First-principles data

When Ba6IrSb2 in P21/c is calculated with r2SCAN+rVV10, the DOS at EF with SOC is 0.25 per eV per atom.
We ran r²SCAN on trigonal MoNiP₈ in P3̄1c, no. 163 and found that its Bader volume averaged over Mo sites is 13.9 Å³, its Bader volume averaged over Ni sites is 10.6 Å³ and its Bader volume averaged over P sites is 15.4 Å³.
We ran r2SCAN+rVV10 on triclinic C₁₂H₂₂Br₂MgN₁₀O₆ in P1̄, no. 2 and found that its elastic tensor component C44 is 5.6 GPa, its elastic tensor component C55 is 3.1 GPa, its elastic tensor component C66 is 9.5 GPa, its elastic tensor component C14 is 0.8 GPa, its elastic tensor component C15 is -0.5 GPa and its elastic tensor component C16 is 0.1 GPa.
We ran r²SCAN on EuFe4P12 in Im-3 and found that its bulk modulus B0 is 157 GPa.
We ran r²SCAN on hexagonal Ni₃Si in P6₃/mmc, no. 194 and found that its Ni 3d orbital occupancy per atom is 8.9, its band center ε_3d − EF of occupied Ni states is -2.17 eV, its Si 3p orbital occupancy per atom is 3.1 and its band center ε_3p − EF of occupied Si states is -5.10 eV.
When orthorhombic GaMg₆Si in Amm2, no. 38 is calculated with r²SCAN, the Ga 4s orbital occupancy per atom is 1.7, the band center ε_4s − EF of occupied Ga states is -6.34 eV, the Ga 4p orbital occupancy per atom is 3.8, the band center ε_4p − EF of occupied Ga states is -2.39 eV, the Si 3p orbital occupancy per atom is 4.2 and the band center ε_3p − EF of occupied Si states is -2.76 eV.
When rhombohedral AsF₆Tl in R3̄, no. 148 is calculated with r²SCAN, the elastic tensor component C11 is 36.1 GPa, the elastic tensor component C12 is 12.6 GPa, the elastic tensor component C13 is 10.5 GPa, the elastic tensor component C33 is 42.2 GPa, the elastic tensor component C44 is 4.3 GPa and the elastic tensor component C14 is 1.7 GPa.
When tetragonal BCl₄Na in I4̄2m, no. 121 is calculated with r²SCAN, the me* is 0.61 m₀.
We ran r²SCAN on orthorhombic GaGe₅NiY₂ in Amm2, no. 38 and found that its resistivity–mean free path product along the worst axis is 74.0 ×10⁻¹⁶ Ω m².
When K3MnPu2S6 in C2/m is calculated with r2SCAN+rVV10, the first-neighbor distance r(Mn–S) is 2.68 angstrom, the first-neighbor distance r(Pu–S) is 2.74 angstrom and the first-neighbor distance r(K–S) is 3.14 angstrom.
When monoclinic Au₂Bi₂Ca in P2₁/m, no. 11 is calculated with r2SCAN+rVV10, the first-neighbor distance r(Au–Bi) is 2.75 angstrom and the first-neighbor distance r(Ca–Au) is 2.95 angstrom.
When orthorhombic C₂Lu₂Re in Pnma, no. 62 is calculated with r²SCAN, the Re(ε) at 633 nm is 7.5 and the dielectric loss factor ε″ at 633 nm wavelength is 15.